DFT results

compound; symmetry; case; theory; remark; E_surf [J/m²]
Ag2SnSe2Te (010); Cmc2_1; thickness t = 3.8 Å; r2SCAN+SOC; doubtful: it includes the strain energy of another functional's geometry; 0.24
intermetallic Zr3Rh2AuAl3 (10-10); P-62m; thickness t = 18.8 Å; r²SCAN; -; 2.13
Sc5Sb4Se (001); Immm; thickness t = 10.1 Å; PET-OMat-S (machine-learned potential); -; 1.00
neptunium sulfide NpS2; P4/nmm; (001) slab, thickness t = 22.4 Å; PET-OMat-S (machine-learned potential); -; 0.52
intermetallic MgHf2Zr (110); P4mm; thickness t = 10.9 Å; SCAN+rVV10; doubtful: it includes the strain energy of another functional's geometry; 1.80
MnPbTeO6 (11-20); P312; thickness t = 5.1 Å; MACE-MPA-0 (machine-learned potential); not the ground state; 0.85
intermetallic PtPb2 (100); I4/mcm; thickness t = 7.0 Å; AM05; -; 0.52
MgSn5Te6; C2/m; (010) surface, 19.8 Å film; PET-OMAD-S (machine-learned potential); -; 0.37
intermetallic CrIr3 (0001); P6_3/mmc; thickness t = 8.5 Å; MACE-MPA-0 (machine-learned potential); -; 2.42
CdZn3Te4; R3m; (11-20) surface, 10.9 Å film; bond-order (force field); -; 0.67
intermetallic Fe2Pt2PdNi2 (100); C2/m; thickness t = 8.1 Å; PBEsol+SOC; doubtful: it includes the strain energy of another functional's geometry; 2.51
intermetallic Co2Pt5Ni3 (100); C2/m; thickness t = 8.1 Å; r²SCAN; -; 2.29
strontium gold antimonide Sr2Au2Sb; Immm; (100) slab, thickness t = 11.4 Å; r²SCAN; -; 0.65
hafnium nickel germanide HfNiGe2; P4/nmm; (100) slab, thickness t = 7.6 Å; SOGGA; doubtful: it includes the strain energy of another functional's geometry; 1.93
V3Cr2Ru; P4/mmm; (101) surface, 5.5 Å film; GGA-PBEsol; -; 3.53
intermetallic YRh2Bi2 (010); Pmmn; thickness t = 4.7 Å; HSE06; doubtful: it includes the strain energy of another functional's geometry; 0.71